At the HSE06 level, VMo [#129] (4/4 superlattice) shows a formation energy from the elements of -0.06 eV per atom.

At the GGA-PBEsol level, AlIn3PAsSb2 [Cm] shows a formation energy from the elements of -0.14 eV per atom.

At the HSE06 level, BeSnSb<sub>2</sub> [#122] shows a formation energy from the elements of -0.05 eV per atom.

At the LDA level, AuSnSb [F-43m] shows a formation energy from the elements of -0.08 eV per atom.

At the r2SCAN+rVV10 level, SnCdTe<sub>2</sub> [#156] shows a formation energy from the elements of -0.22 eV per atom.

According to LDA, ordered In<sub>0.5</sub>Ga<sub>0.5</sub>As [#156] has a formation energy from the elements of -0.24 eV per atom.

At the GGA-PBEsol level, Zr<sub>2</sub>HfN [#194] shows a formation energy from the elements of -0.96 eV per atom.

According to rVV10, ordered MnS<sub>0.75</sub>Te<sub>0.25</sub> [#8] (remark: not the ground state; doubtful: it includes the strain energy of another functional's geometry) has a formation energy from the elements of -0.36 eV per atom.

According to PET-MAD-S 1.6 (machine-learned potential), Sc<sub>4</sub>InB<sub>2</sub>S [#187] has a formation energy from the elements of -0.78 eV per atom.

According to MACE-MPA-0 (machine-learned potential), MgSc<sub>2</sub>ZrN<sub>4</sub> [#121] has a formation energy from the elements of -1.46 eV per atom.

At the rev-vdW-DF2 level, PtSbSe [#31] (remark: doubtful: it includes the strain energy of another functional's geometry) shows a formation energy from the elements of -0.39 eV per atom.

At the LDA level, Rb<sub>2</sub>PdClF<sub>2</sub>Br [#38] (remark: doubtful: it includes the strain energy of another functional's geometry) shows a formation energy from the elements of -1.86 eV per atom.